First-principles data

| compound | space group | case | method | remark | result |
|---|---|---|---|---|---|
| Cs₄Zn₂PbSn | Pmmn | - | hybrid DFT (HSE06) | - | magnetization M 0.00 μB per atom |
| Ca₂Hg₂ZrTi₃O₁₂ | P2₁/c | - | DFT (r2SCAN) | - | formation energy per atom -2.81 eV atom⁻¹ |
| RbCuSe | P6̄m2 | - | r2SCAN+rVV10 | - | formation energy per atom -0.78 eV atom⁻¹ |
| ZrTaC2 | P4/nmm | - | DFT (r2SCAN) | - | magnetization M 0.00 μB per atom |
| GeTe₂Se₂S₆O₁₈F₆ | P1̄ | - | HSE06+D3 | - | cell volume per atom 16.6 Å³ per atom |
| BaTa₃S₇ | P6̄ | (0001) surface plane | DFT (PBEsol) | - | surface energy per unit area 0.20 J m⁻² |
| Bi2Ge4Se7 | Cm | compare: mixture | BEEF-vdW against the same mixture | relaxed again to a volume 9% larger than its try's | ΔE vs. competing-phase mixture (BEEF-vdW) 17 meV per atom |
| AcMg₂Ag₄ | I4/mmm | - | DFT (r2SCAN) | - | bulk modulus 66 GPa |